La8PtZn2 in C2/m; r²SCAN; NN La–Zn separation: 3.03 Å; NN La–Pt separation: 3.04 Å
monoclinic Ca6Te5Se in C2/m; r²SCAN+rVV10; ratio of bulk modulus to shear modulus: 1.51; speed of longitudinal sound waves: 4.36 km/s; shear wave velocity: 2.59 km/s; mean sound speed: 2.87 km/s; characteristic Debye temperature Θ: 272 K; κ_min: 0.54 W/m·K
CsCa2Cr2H11 in I4/mmm; r²SCAN; max. magnon speed: 11 km/s
MoPd2Ag in P4/mmm; r²SCAN; absolute value of the nuclear quadrupole coupling constant of palladium: 4.48 MHz; max. NQR freq. (Pd): 1.34 MHz; electric field gradient V_zz at Ag: 2.38 ×10²¹ V/m²; electric field gradient asymmetry η at the silver nucleus: 0.00
K2TlTe2 in Ibam; r²SCAN+rVV10; density of electronic states at ε_F: 0.36 per eV per atom
orthorhombic Ca3Pd2Cu in Pnma; r²SCAN; Drude plasma energy ħΩ_p: 2.56 eV; root mean square (RMS) electron velocity on the Fermi surface: 3.40 ×10⁵ m/s; product of electrical resistivity ρ and carrier mean free path λ: 27.9 ×10⁻¹⁶ Ω m²; smallest principal plasma frequency: 2.28 eV; max. plasma freq.: 2.70 eV; resistivity–mean free path product along the best axis: 23.9 ×10⁻¹⁶ Ω m²
tetragonal Hf2Ni2AlBi in I-42d; r²SCAN; NN Hf–Ni separation: 2.52 Å; NN Ni–Al separation: 2.58 Å; NN Ni–Bi separation: 2.66 Å
hexagonal CeMg2Cu9 in P63/mmc; r²SCAN; net magnetic moment μ: 0.00 μB per atom
trigonal BiMgIO6 in P312; r²SCAN; pressure coefficient of the band gap dE_g/dP: -1.4 meV/GPa; computed slope of E_g versus the natural logarithm of volume: 0.18 eV; computed direct band gap deformation potential ∂E_g,dir/∂ln V: 0.00 eV; bulk modulus B: 129 GPa
C6H16AuBF4N4 in C2/c; r²SCAN+rVV10; mean net atomic charge of N from Bader analysis: -1.32 e; mean net atomic charge of H from Bader analysis: 0.16 e; mean net atomic charge of Au from Bader analysis: 0.18 e; mean net atomic charge of B from Bader analysis: 2.52 e; mean net atomic charge of C from Bader analysis: 0.59 e; mean net atomic charge of F from Bader analysis: -0.87 e
orthorhombic TiTaP in Pnma; r²SCAN (remark: metallic, and in good metals electrons carry most of the heat); ratio of bulk modulus to shear modulus: 1.81; speed of longitudinal sound waves: 6.01 km/s; shear wave velocity: 3.39 km/s; mean sound speed: 3.77 km/s; characteristic Debye temperature Θ: 451 K; κ_min: 1.2 W/m·K
C10H12O4 in P-1; r²SCAN+rVV10; shear modulus of elasticity: 7.1 GPa; tensile modulus: 18.2 GPa; negative ratio of transverse to axial strain: 0.29; density ρ: 1.42 g/cm3; bulk modulus B: 12.5 GPa; elastic anisotropy index Aᵁ: 6.2